First-principles data

[MnF5]²⁻(aq), square pyramidal, quintet
functional: B3LYP-D4/C-PCM with no outer waters
minimum manganese-to-fluorine bond distance: 1.864 Å
length of the longest manganese–fluorine bond: 2.016 Å

aqueous [MnF3(H2O)3], octahedral, quintet
functional: B3LYP-D4/C-PCM with no outer waters
minimum manganese-to-fluorine bond distance: 1.825 Å
length of the longest manganese–fluorine bond: 1.838 Å
minimum Mn–O(H2O) bond distance: 2.062 Å
largest Mn–Ow bond distance: 2.286 Å